First-principles data

formula & symmetry & system & measured & method & remark & result \\
\hline
spinel-type lithium nickel oxide & - & - & - & DFT (PBEsol) & - & DOS near E$_{F}$ (about ±0.4 eV) 0.544 states/eV per atom; spin polarization ratio near the Fermi energy 90.23 %; largest atomic spin magnetic moment 0.745 μ_B \\
Mg$_{2}$HfTiO$_{6}$ & Pmm2, #25 & - & - & DFT (PBE) & - & average volume per atom 13.6 Å³/atom \\
bismuth antimonide & P6$_{3}$/mmc, #194 & - & - & WC & doubtful & DOS near E$_{F}$ (about ±0.2 eV) 0.445 states/eV per atom \\
Sc$_{2}$Ta$_{2}$GaAs & F222, #22 & (010)-plane biaxial strain: +1.6%, cell clamped out of plane & - & DFT (PBE) & - & ΔE vs. the undeformed cell 7.885 meV/atom; direction-averaged in-plane stress σ$_{ip}$ (positive for tension) 4.168 GPa \\
Ga$_{3}$AlO$_{6}$ & Cm, #8 & under uniaxial strain of -1.5% in the [001] direction & - & GFN1-xTB (tight binding) & - & ΔE vs. the undeformed cell 1.136 meV/atom; uniaxial stress (tension positive) -2.200 GPa \\
cristobalite-like germanium diselenide & I$\bar{4}$2d, #122 & - & GeSe2 (amorphous): optical gap 2.25 eV & HSE06 hybrid DFT & - & theoretical band gap 2.01 eV \\
hafnium trisulfide & - & 2D sheet & - & DFT (PBE) & - & EA 4.82 eV \\
magnesium tin nitride & R3m, #160 & keeping the MgGeN$_{2}$ lattice & - & DFT (PBE) & without LO-TO splitting & highest-frequency Γ mode without LO–TO splitting 745 cm⁻¹ \\
molybdenum disulphide & - & 2D sheet, uniaxially strained by +2% along a shortest lattice vector, transverse dimensions unchanged & - & PET-OMAD-S (machine-learned potential) & - & ΔE vs. the undeformed cell 4.342 meV/atom; 2D uniaxial stress σ (positive in tension) 2.438 N/m \\
WMoN$_{2}$ & Pmc2$_{1}$, #26 & -0.8% equibiaxial strain in (010) & - & WC & - & average volume per atom 9.9 Å³/atom \\
MoAg$_{6}$ & Fm$\bar{3}$m, #225 & under uniaxial strain of -0.5% in the [111] direction & - & DFT (PBEsol) & - & magnetic moment 0.58 μB/atom \\
ZrSnS$_{2}$Se$_{2}$ & P3m1, #156 & - & - & GLLB-SC & - & theoretical lowest direct bandgap 1.968 eV \\